Calculated properties

With HSE06, we obtain for a carbon–zinc defect pair (CN–ZnAl) in wurtzite AlN (P6_3mc, no. 186) (lowest formation energy configuration for each q) (remark: the spin is unsure; not checked against measurements) a change in formation energy at a hydrostatic volume change of -1.5% (charge 0) of 141 meV, a change in formation energy at a hydrostatic volume change of +1.5% (charge 0) of -142 meV, a change in formation energy at -2% biaxial strain in the (001) plane (charge 0) of 484 meV, a change in formation energy at +2% biaxial strain in the (001) plane (charge 0) of -471 meV, a change in formation energy at -1% strain under uniaxial stress along [100] (charge 0) of 75 meV and a change in formation energy at +1% strain under uniaxial stress along [100] (charge 0) of -93 meV.